{"compound": "Mo3S2Se3Te", "space_group": "Cm", "method": "rev-vdW-DF2", "remark": "doubtful: it includes the strain energy of another functional's geometry", "E_form [eV atom⁻¹]": -0.69}
{"compound": "Co2Ni3PtCu8", "space_group": "C2", "method": "DFT (PBEsol)", "E_form [eV atom⁻¹]": 0.06}